La₄Ga₃AlO₁₂ in P1̄, triclinic; HSE06; cell volume per atom: 11.5 A^3/atom
Co₇Pt in Fm3̄m, cubic; r2SCAN; cell volume per atom: 11.5 A^3/atom